Computed values

Within r2SCAN on HSE06 geometries, a technetium substitutional (TcC) in C in Fd-3m (charge +1, spin 1, about Td symmetry) is found to have a net spin on all the C atoms of 0.47 electrons and a net spin on all the Tc atoms of 1.53 electrons.
Within PBE0-D3(BJ)/SMD//B3LYP-D4, F⁻-mediated scission, with NH4⁺ present, of the Ge-Ge σ bond in GeH(GeH3)(OH)-GeH3 in water (cluster model of germanium) (3 further explicit waters, etchant at 1 mol/L, its parts already together, an alternative to the lowest path found, direct path with no adduct) (remark: this method missed its lab check; ωB97M-V's barriers for Ge and SiGe are far above those from measured etch rates) is found to have a Gibbs energy barrier at 25 °C (largest rise from the reactants or any minimum reached first) of 124.8 kJ/mol.